At the ωB97M-V/SMD//B3LYP-D4 level, the reaction SiF3-OTi(OH)3 + H2O assisted by H3PO4 (aqueous Si–O cleavage, Ti silicate cluster model) (3 further explicit waters, etchant at 1 mol/L, associative path) (remark: this method missed its lab check; the metal has fewer neighbors than in many solids, so may react far more easily than its film; the metal may hold too few waters; forms with a further bridge, which can be much lower, were left out) shows a gas-phase electronic term ΔE‡_gas of the Gibbs energy of activation at 25 °C of 93.6 kJ/mol, a contribution of implicit solvation to the free energy of activation at 25 °C of -45.4 kJ/mol, a contribution of the zero-point energy change to the free energy of activation at 25 °C of 0.1 kJ/mol, a ΔH_therm contribution to ΔG‡(25 °C) of -4.9 kJ/mol and an entropy correction (-TΔS) to the Gibbs activation energy at 25 °C of 10.5 kJ/mol.
According to ωB97M-V/SMD//B3LYP-D4, the wet-etch step in which HF in water breaks the Ta-O bond of the Ta2O5 cluster model TaO(OH)2-OTaO(OH)2 (1 further explicit water, etchant at 1 mol/L, a path on which the metal first binds the new group) (remark: this method missed its lab check; includes the metal's uptake of water; the metal may hold too few waters; forms with a further bridge, which can be much lower, were left out) has a Gibbs energy change ΔG for forming the prereaction complex from the separated reactants at 25 °C of -13.4 kJ/mol, a Gibbs free energy difference ΔG at 25 °C of transition state 1 (Ta-F formation accompanied by H transfer) with respect to the sum of the isolated reactants of 1.3 kJ/mol, a ΔG(INT) relative to isolated reactants (bond unbroken, new metal-bound group other than H₂O, T = 25 °C) of -74.7 kJ/mol, a ΔG‡(TS2) with respect to the separated reactants for Ta–O bond scission at 25 °C of -16.4 kJ/mol and a Gibbs free energy of the product complex relative to the separated reactants at 25 °C of -17.9 kJ/mol.
At the ωB97M-V//r2SCAN+rVV10 level, the etch step (*Ge)3Ge(CH3) + HCl(g) → (*Ge)2GeCl(CH3) + *GeH (HCl breaking the Ge-Ge back bond) on Ge(111), with one H on each top Ge atom (1.25 nm² cell) (remark: r2SCAN+rVV10 missed its lab check on barriers; a lower path may exist) shows an E(TS) − E(adsorbed state) of 1.97 eV, an energy of the transition state relative to the isolated reactants of 1.83 eV, a reverse barrier of 1.41 eV and a highest overall barrier between any state and a later state on the energy profile of 1.97 eV.
According to HSE06 hybrid DFT, a P interstitial in ordered Mg0.5Zn0.5O (Pmc21) (an ordered alloy) (remark: this charge state isn't settled) has a P–O nearest-neighbour bond length for charge +5 of 1.53 Å, a P–O nearest-neighbour bond length for charge +3 of 1.58 Å, a P–O nearest-neighbour bond length for charge +1 of 1.58 Å, a P–O nearest-neighbour bond length for charge 0 of 1.58 Å and a P–O nearest-neighbour bond length for charge -1 of 1.70 Å.
According to rev-vdW-DF2, Al(N(CH3)2)2(Cp)(a) → Al(N(CH3)2)(Cp)(a) + N(CH3)2(a) on aluminum-terminated NiAl(100) (remark: this method missed its lab check; an adsorbate's ring lies on the surface, and has nearly left its metal) has an activation barrier relative to the adsorbed reactant of 0.84 eV.
At the DD-r2SCAN level, a vacancy on the O sublattice in ceria (CeO2) (Fm-3m) (net spin 0 μB at charge +2 and 1 μB at charge +1) (remark: from an extrapolated curve; such barriers missed their lab check, and real ones can be far lower) shows a classical activation energy for electron capture at charge +2, from the CC diagram of 0.01 eV, a Marcus activation energy for electron capture by the defect in charge state +2 of 0.00 eV and a Marcus-theory energy barrier to hole capture, initial charge +1 of 2.42 eV.
At the r2SCAN meta-GGA level, a Ga atom (bonded to 5 O at 1.86 to 2.05 Å) in amorphous indium gallium oxide with an atomic In:Ga ratio of 1:2 (defect-free, quenched sample 5) (remark: such values missed their lab check; a learned potential made the glass) shows a ⁷¹Ga quadrupole coupling constant (C_Q) of -19.8 MHz and a quadrupole asymmetry parameter η of 0.80.
According to HSE06 hybrid DFT, the N-Sn pair (N_{O}–Sn_{Hf}) in m-HfO2 (in its lowest form at each charge) (remark: its two charges lie on unlike sites or axes; a charge isn't stable at this strain; not checked against measurements) has an ε(+1/-1) − E_VBM at +2% biaxial (001) strain of 1.707 eV.
At the HSE06 ΔSCF on r2SCAN+rVV10 geometries level, a C atom (in a molecule with no bond to the surface; bonded to 3 H and C; one of 3 alike) of intact adsorbed dicobalt hexacarbonyl tert-butylacetylene on hydroxyl-terminated α-Al2O3(0001) at a bridging OH coverage of 15.3 nm⁻² (coverage 0.73 per nm²) (remark: its lab check passed, but had no case like this) shows a BE(C 1s) relative to E_vac of the surface prior to adsorption (single-line experimental calibration) of 289.46 eV.
According to harmonic transition-state theory on optB88-vdW//rev-vdW-DF2, MoCl5(ads) → MoCl4(ads) + Cl(ads) on Mo(321) at a H precoverage of 10.8 nm⁻² (1.11 nm² cell) (remark: the same calculation in rev-vdW-DF2 missed its lab check on clean surfaces' barriers; it may split as it lands; the saddle has no imaginary mode on a rigid slab; the layer rearranges into a higher form than its reference, and a lower one may exist; may be too fast, as any rise to the separated fragments isn't counted; further bonds break past the saddle) has a log10 of the forward rate coefficient in s⁻¹ at 200 °C of 9.8, a log10 of the forward rate coefficient in s⁻¹ at 300 °C of 10.3 and a log10 of the forward rate coefficient in s⁻¹ at 400 °C of 10.6.
At the RPBE on r2SCAN geometries level, In on N's site in Ta5N6 (P63/mcm) (remark: not checked against measurements) shows a dissolution energy of In with bulk In and N2 as reference states of 5.58 eV.
At the DD-PBE0 on HSE06 geometries level, the Al-B pair (Al_{Si}–B_{Si}) in Si2N2O (Cmc21) (charge +1, spin 3/2, about C1 symmetry, nucleus: Si with 1 O at 1.61 Å and 3 N at 1.69 to 1.78 Å, 1.78 Å from the atom with the most spin) shows a Voronoi spin population of the atom of -0.002 electrons.
At the RPBE on rescaled r2SCAN geometries level, a free-standing (11-20) nanofilm (thickness 0.65 nm) of molybdenum phosphide MoP (P-6m2) (4 atomic layers, with 5.6 O atoms/nm² adsorbed in an ordered layer on the top face, 300 K, current along [0001]) (remark: not checked against measurements; a lower magnetic state may have been missed; functionals differ widely on its moments; very sensitive to the Fermi level) shows a ballistic conductance per unit width G/W of 3.57 G₀/nm, a ballistic conductance per unit area of 0.424 ×10¹⁵ S/m², a ballistic conductance per unit area relative to bulk of 0.576, a σ/σ_bulk (same constant τ) of 0.351, a ratio of majority-spin to total ballistic conductance of 39 % and a ballistic conductance normalised by that of the bare film for the same transport direction of 0.652.
At the r2SCAN meta-GGA level, a Zn atom (bonded to 4 O; 3.26 Å from the defect) at an O vacancy holding one H (charge -1; as H on metal; the missing O was bonded to 2 In and 2 Zn; nearest metals In at 1.4 Å, In at 2.3 Å, Zn at 2.4 Å, Zn at 3.1 Å and Zn at 3.1 Å) in amorphous mixed oxide of indium, gallium and zinc in the atomic proportions 2:1:3 (remark: such values missed their lab check; a learned potential made the glass; it may ionize in a larger cell; metals trap two of the electrons, and in HSE06 such forms are almost never as stable as charge +1) shows a zinc-67 quadrupolar coupling C_Q of 31.4 MHz and a quadrupole asymmetry parameter η of 0.18.
According to rev-vdW-DF2//r2SCAN+rVV10, NH2 adsorbed on α-quartz SiO2(10-10) with 7.6 vicinal silanols per nm² (coverage 0.76 per nm², intact) (remark: the same calculation in r2SCAN+rVV10 missed its lab check) has an Ead (negative values indicate attraction to the surface) of -0.53 eV.
At the harmonic transition-state theory on rev-vdW-DF2 level, the reaction Ru(EtCp)(dmpd)* → Ru(cyclo[C(CH2CH3)CCHCHCH])(dmpd)* + H* on Ru(10-15) precovered with 5.9 NH per nm² (1.69 nm² cell, dmpd: 2,4-dimethylpentadienyl) (remark: this method missed its lab check on clean surfaces' barriers; the layer rearranges into a higher form than its reference, and a lower one may exist; the search may have missed a lower arrangement of the layer; may be too fast, as any rise to the separated fragments isn't counted) shows a log10 of the forward rate coefficient in s⁻¹ at 200 °C of 4.7, a log10 of the forward rate coefficient in s⁻¹ at 300 °C of 6.1, a log10 of the forward rate coefficient in s⁻¹ at 400 °C of 7.1 and a log10(sr) at 300 °C, with sr the reactive sticking coefficient without blocking by the layer of 0.0.